Calculations on a Ga atom (bonded to 4 O; 3.73 Å from the defect) at an O vacancy holding one H (charge +1; as H on metal; the missing O was bonded to 1 Ga and 2 Zn; nearest metals Ga at 1.7 Å, Zn at 2.0 Å, Ga at 3.0 Å, Zn at 3.1 Å and Ga at 3.7 Å) in amorphous InGaZnO<sub>4</sub> with a low mass density of 5.53 g cm⁻³ with r2SCAN meta-GGA (remark: such values missed their lab check; a learned potential made the glass) yield a gallium-71 quadrupolar coupling C_Q of -17.1 MHz and an EFG tensor asymmetry of 0.33.